DFT results

crystal  case  theory  remark  result
H-passivated Si(100)-2×1 surface made up of H–Si–Si–H dimers  band of the symmetric C-H stretch of CH3 bonded to Al (2 modes per cell) at the reacting site after the step Si-H* + AlMe3 → Si-AlMe2* + CH4, computational cell 1.2 nm² in area  PBEsol  the product may have lower forms  mean length of the stretching bonds 1.106 Å
α-cristobalite SiO2(101) with 4.9 single silanols per nm²  band of the antisymmetric Mo-Cl stretch of Cl bonded to Mo (one mode per cell) at the reacting site after the step O-MoCl4* + NH3 → O-MoCl3(NH2)* + HCl (earlier: MoCl5 binds at O-H and loses Cl as HCl), 1.6 nm² cell  PBEsol  the product may have lower forms  mean length of the stretching bonds 2.265 Å
(0001)-oriented β-Si3N4 with 6.0 NH2 and 6.0 NH surface species per nm²  band of the antisymmetric N-H stretch of weakly hydrogen-bonded NH2 bonded to Si (one mode per cell) at the reacting site after the step N-H* + SiMe3Cl → N-SiMe2Cl* + CH4, computational cell 1.5 nm² in area  r2SCAN+rVV10  the product may have lower forms  mean length of the stretching bonds 1.012 Å; Cartesian force constant between the bond's two atoms (along the bond) 41.4 eV/Å²; hydrogen-bond length from H to Cl or N 2.34 Å
H/Ge(110) (H-capped everywhere but the reacting site)  band of the Ge-H stretch of GeH bonded to three Ge (2 modes per cell) at the reacting site after the step SiH4(g) → SiH3* + H* (at two bonded surface atoms (bare Ge and bare Ge)), computational cell 1.4 nm² in area  rev-vdW-DF2  the product may have lower forms  mean length of the stretching bonds 1.560 Å
zinc-blende ZnS(110) with 1 ML of H2S (one per surface Zn), one-third dissociated into SH and H  band of the S-H stretch of SH bonded to three Zn (2 modes per cell), computational cell 1.2 nm² in area  rev-vdW-DF2  -  mean length of the stretching bonds 1.365 Å
OH-terminated α-Al2O3(0001) with 15.3 bridging OH nm⁻²  band of the O-H stretch of hydrogen-bonded OH bonded to two Al (7 modes per cell), computational cell 1.4 nm² in area  rev-vdW-DF2  -  mean length of the stretching bonds 0.986 Å
AlN(0001) with 0.75 ML NH2 and 0.25 ML NH3 on the top-layer Al atoms  band of the Al-N stretch of NH2 bonded to Al (mixed with the motion of the slab's own bonds; wag of NH2 bonded to Al; the lower in wavenumber of 2 such; 11 modes per cell), computational cell 1.0 nm² in area  rev-vdW-DF2  the slab has an unscreened polarization field  mean length of the stretching bonds 1.870 Å
hydroxylated monoclinic HfO2(-111), with 2.3 terminal OH and 2.3 bridging OH per nm²  band of the O-H stretch of hydrogen-bonded OH bonded to two Hf (one mode per cell) at the reacting site after the step OH* + EtSH → SEt* + H2O, 1.3 nm² cell  r2SCAN+rVV10  the product may have lower forms  mean length of the stretching bonds 0.990 Å; Cartesian force constant between the bond's two atoms (along the bond) 36.9 eV/Å²; hydrogen-bond length from H to O 1.81 Å